DFT results

crystal & symmetry & theory & remark & energy of formation [eV per atom] \\
\hline
tetragonal ordered InAs$_{0.5}$P$_{0.25}$Sb$_{0.25}$ & I$\bar{4}$ & PBE+D3(BJ) & - & -0.14 \\
orthorhombic Cs$_{2}$O$_{3}$Pb & Cmcm & LDA & doubtful: it includes the strain energy of another functional's geometry & -1.53 \\